Simulation summary

Formula, Symmetry, System, Theory, Remark, Result
gas-phase electron-impact dissociative ionization BiH3 + e⁻ → H⁺ + BiH2 + 2e⁻, -, -, CCSD(T)//ωB97X-D3(BJ), not checked against measurements, 0 K thermochemical threshold energy 16.05 eV
wurtzite GaN, P63mc, "Zr on Ga's site, charge +1, no free-carrier scattering, 1e20 defects/cm³, averaged over directions", r2SCAN + T-matrix and Boltzmann transport, this method missed its lab check on dopants that give free carriers, phonon thermal conductivity at 300 K with the defect's mass mismatch but unchanged force constants 211 W m-1 K-1
Al–F bond cleavage in Al(CH3CH(CH2)CH3)F* to give Al(CH3CH(CH2)CH3)* and F* on Al-terminated Al3Ti(110), -, -, r2SCAN+rVV10//rev-vdW-DF2, the same calculation in rev-vdW-DF2 missed its lab check, "ETS − EIS, with the adsorbed reactant as initial state 0.60 eV"
ScCd3, P6_3/mmc, after r2SCAN structural relaxation, HSE06 + Boltzmann transport with a constant mean free path, not checked against measurements, three-axis-averaged transverse orbital Δρ/ρ(0) at Bℓ = 100 T nm (ℓ the mean free path) 1.6 %; three-axis-averaged transverse orbital Δρ/ρ(0) at Bℓ = 1000 T nm (ℓ the mean free path) 56 %; ordinary (orbital) longitudinal magnetoresistance averaged over three axes at a field–mean-free-path product of 100 T nm 0.56 %; ordinary (orbital) longitudinal magnetoresistance averaged over three axes at a field–mean-free-path product of 1000 T nm 14 %